Calculated properties

EV93 run on ZnSr2PAs, (100)-oriented film, roughly 14 angstroms thick, using the ordered phase's crystallographic axes finished: calculated energy gap = 0.73 eV
HSE06+D3(BJ) run on RuAg2Br6 in R-3, nanosheet, thickness 1 layer finished: E_vac − E_CBM = 6.18 eV
DFT (PBEsol) run on HfZr3O8 in Cm, neutral Zr vacancy (site 3 of 3), 36-atom cell finished: net μ_spin per cell = 4 μ_B, largest local magnetic moment (spin contribution) = 0.724 μ_B
r2SCAN meta-GGA run on C49 hafnium disilicide, Ga at the Si position (next to 6 Hf and 2 Si), 12.5% Ga-doped finished: density of states N(E) averaged over approximately EF ± 0.4 eV = 0.164 states/eV per atom
WC run on Sr3Ga3Ge2TaO14 in P321, neutral O monovacancy (next to 1 Ga and 1 Ge), relative to the pure elements, supercell of 46 atoms (remark: doubtful: it includes the strain energy of another functional's geometry) finished: ΔEf = 3.68 eV
MACE-MPA-0 (machine-learned potential) run on NbVS6 in P-1 (remark: doubtful: it includes the strain energy of another functional's geometry) finished: energy of mixing ΔE_mix (reference states: NbS3 and VS3, both in space group P-1) = -5.662 meV per atom
DFT (PBEsol) run on Pt7Sn3 in C2/m, (100) surface, 7.6 Å film finished: E_vac − EF = 4.58 eV
rev-vdW-DF2 run on Ga3InNi4La2 in P-4m2, neutral La antisite on the Ga site (4-fold site), 30-atom supercell finished: density of states N(E) averaged over approximately EF ± 0.4 eV = 0.743 states/eV per atom
DFT (PBEsol) run on FeCa3N3 in Cmcm, (001) face, 5.0 Å thick finished: magnetization M = 0.42 μ_B/atom
DFT-LDA run on PdV4Ta in Cmmm (remark: doubtful: it includes the strain energy of another functional's geometry) finished: formation enthalpy = -0.07 eV atom⁻¹
vdW-DF3-opt2 run on Mo2CSi in P-6m2, Nb at the Mo position, 1 out of 18 (remark: doubtful: it includes the strain energy of another functional's geometry) finished: energy of substitution = -0.25 eV
HSE06 hybrid DFT run on Rh3La2Ge in P63/mmc, (10-10) face, 4.9 Å thick finished: E_vac − EF = 2.72 eV